DFT results

According to r2SCAN+rVV10, copper germanium telluride in Imm2, orthorhombic has a modulus of rigidity (G) of 25 GPa and a modulus of elasticity of 66 GPa.
At the r2SCAN level, Co2Sn3S3 in R-3, rhombohedral shows a formation energy of -0.40 eV atom⁻¹.
According to r2SCAN+rVV10, Pm-3m TmAu(110) on Fd-3m ScNi2(110) has an interfacial work of separation of 3.25 J/m2, a smallest cross-interface atomic separation of 2.52 angstrom and a contact potential difference of -0.600 eV.
According to r2SCAN+rVV10, the InSb(110)/cubic LaAlO3(110) interface has an interfacial work of separation of 0.626 J/m2, a smallest cross-interface atomic separation of 2.06 angstrom and an interfacial dipole of 0.392 eV.
At the r2SCAN level, the (110) surface of MoPt2-type VPt2 in Immm shows a surface energy per unit area of 2.06 J/m2.
At the r2SCAN level, the interface between W and ZnTe(001) shows an interfacial energy γ of 2.26 J/m2.
At the r2SCAN+rVV10 level, P63/mmc Ti2InN(0001) on P63/mmc AuSn(0001), fit 2 shows an interfacial work of separation of 3.61 J/m2, a smallest cross-interface atomic separation of 2.68 angstrom and a contact potential difference of 0.433 eV.
According to r2SCAN+rVV10, R32 Ni3S2(01-12) on F-43m AlAs(110) (remark: this method failed a lab check: work of separation) has an interfacial work of separation of 1.45 J/m2.
According to r2SCAN+rVV10, the ZrRh3(110)/orthorhombic SrZrO3(010) interface has a smallest cross-interface atomic separation of 2.08 angstrom and an interfacial dipole of 1.07 eV.
According to r2SCAN+rVV10 with HSE06 band edges, SrZnO2(100) deposited on trigonal La2O3(0001), lattice match 2 has a band offset VBM(SrZnO2) − VBM(La2O3) of 1.37 eV and a band offset CBM(SrZnO2) − CBM(La2O3) of -0.0515 eV.
At the r2SCAN+rVV10 level, Ir(111) on TiO2(101) (rutile structure) (remark: this method failed a lab check: a work of adhesion's change between two substrates) shows an interfacial work of separation of 1.40 J/m2, an adhesion work (no more than twice the surface energy of the metal) of 1.40 J/m2 and an equilibrium contact angle of 121 °.
At the r2SCAN level, Ta2Ni9Be in P4/mmm, tetragonal shows a modulus of rigidity (G) of 107 GPa and a modulus of elasticity of 278 GPa.
According to r2SCAN+rVV10, the RhSi(100)/hexagonal GaN(10-10) interface (remark: this method failed a lab check: work of separation) has an interfacial work of separation of 2.12 J/m2.
At the r2SCAN+rVV10 level, F-43m AlP(110) on Fm-3m Rb2S(110) shows an interfacial work of separation of 0.860 J/m2, a smallest cross-interface atomic separation of 2.26 angstrom and an interfacial dipole of 3.14 eV.
At the r2SCAN+rVV10 with HSE06 band edges level, Fm-3m RbI(110) on Pnma YAlO3(100) shows a band offset VBM(RbI) − VBM(YAlO3) of 1.33 eV and a band offset CBM(RbI) − CBM(YAlO3) of -1.42 eV.
At the r2SCAN+rVV10 with HSE06 band edges level, hexagonal CuI(0001)A deposited on WS2(0001) shows a band offset VBM(CuI) − VBM(WS2) of 0.526 eV and a band offset CBM(CuI) − CBM(WS2) of 1.62 eV.
According to r2SCAN+rVV10, Fm-3m Ag(111) on I-42m Ag2BaGeS4(100) has a smallest cross-interface atomic separation of 2.56 angstrom and an interfacial dipole of -0.545 eV.
According to r2SCAN+rVV10, the ScN(100)/Tm2O2S(0001) interface has an interfacial work of separation of 1.33 J/m2, a smallest cross-interface atomic separation of 2.19 angstrom and an interfacial dipole of -0.294 eV.
According to r2SCAN with hybrid band edges, amorphous Hf0.6Y0.4O1.8 on GaN (remark: a learned potential made the glass) has a band offset VBM(GaN) − VBM(Hf0.6Y0.4O1.8) of 1.42 eV.
According to r2SCAN+rVV10 with HSE06 band edges, a film of MoC(11-20) on Zr3GeO8(101) (remark: this method failed a lab check: a barrier's change between two metals on one substrate) has a Schottky barrier Φ_n of 1.64 eV and a Schottky barrier Φ_p of 4.07 eV.
At the r2SCAN+rVV10 level, the ErMg(110)/ZrCoBi(110) interface shows a smallest cross-interface atomic separation of 2.61 angstrom and an interfacial dipole of 0.0717 eV.
At the r2SCAN+rVV10 level, YF3(001) covered by NiAl(110) (remark: this method failed a lab check: a work of adhesion's change between two substrates) shows an interfacial work of separation of 0.650 J/m2, an adhesion work (no more than twice the surface energy of the metal) of 0.652 J/m2 and an equilibrium contact angle of 132 °.
According to r2SCAN, Cu3Sn in P63/mmc, hexagonal has a formation energy of 0.03 eV atom⁻¹. In experiments on Cu3Sn (ε), the formation enthalpy is -30 kJ/mol.
According to r2SCAN+rVV10, the AuSn(10-10)/La2O2S(0001) interface has a smallest cross-interface atomic separation of 2.13 angstrom and an interfacial dipole of 1.08 eV.